DFT results

Bi3Hf2Sb3 (Cm) was studied in GGA-PBEsol, where its polycrystalline longitudinal elastic wave velocity v_l equals 3.413 km/s, its speed of sound (shear waves, polycrystal) equals 1.895 km/s and its θ_D from the mean sound velocity equals 213.4 K. Within HSE, the FeCuSr2O3S(100) surface (P4/nmm) (5.8 Å slab) is found to have an IP of 3.53 eV. PdSrP (I41md) was studied in GGA-PBEsol, where its E_form equals -1.03 eV/atom. Within GGA-PBEsol, a 2D sheet of SnMgGe2O6 (R3) (2-layer stack) (remark: doubtful) is found to have an IP of 5.86 eV. Within r2SCAN+D3(BJ), a Ga-on-Ti substitution (Ga(Ti)) in SnTiZrS6 (P3m1) (1-in-4 replacement) (remark: doubtful: the moment doesn't fit the electron count, so bands are partly filled on this k-mesh) is found to have a total spin magnetic moment of the cell of 0.556 μB and a max. atomic spin moment m_s of 0.067 μB. Neutral Hg on the S site (Hg(S)) (site 1 of 4) in HgCd6S4Se3 (R3m) (supercell size: 42 atoms) was studied in DFT-LDA, where its max. atomic spin moment m_s equals 0.000 μB. ordered ScSe0.8S0.2 (I4/m) was studied in rMS-RPBEl, where its electronic density of states near the Fermi level (within about 0.2 eV) equals 0.413 states/eV per atom. Within HSE, the (100) surface of Zr2TiO6 (P42/mnm) (7.1 Å film) is found to have a calculated smallest direct gap of 4.519 eV. Within r²SCAN, Ca5In2 (C2/c) (remark: doubtful: a label or description may not fit the structure that was computed) is found to have a unit cell dimension a of 10.77 Å. Within HSE, the (100) surface of Rh5Pt2 (I4/mmm) (4.0 Å film) is found to have a calculated VBM–CBM gap of 0.00 eV. Within SevenNet-l3i5 (machine-learned potential), a neutral Sn-on-Te antisite (site 3 of 3) in Sn4GeTe5 (C2/m) (30-atom cell, from the pure elements) is found to have a formation energy E_f of 0.80 eV. The (001) surface plane of barite (barium sulfate) (3.6 Å slab) was studied in r2SCAN+D3(BJ), where its conduction band minimum below the vacuum level equals 1.49 eV. A Pd-on-Si substitution (Pd(Si)) (next to 4 Hf and 4 Si) in hafnium disilicide (HfSi2) (C2/c) (1-in-20 replacement) was studied in r²SCAN, where its electronic density of states near the Fermi level (within about 0.4 eV) equals 0.237 states/eV per atom. the CdGeTeO6(11-20) surface (P312) (7.6 Å slab) was studied in mBEEF (remark: doubtful: it includes the strain energy of another functional's geometry), where its E_surf equals 1.34 J m-2. LaAl3S6 (R3) was studied in r²SCAN, where its incompressibility equals 76 GPa. Neutral Al on the P site (Al(P)) in B8 aluminum phosphide (72-atom cell, P-rich growth conditions) was studied in r²SCAN (remark: doubtful), where its formation energy E_f equals 3.37 eV.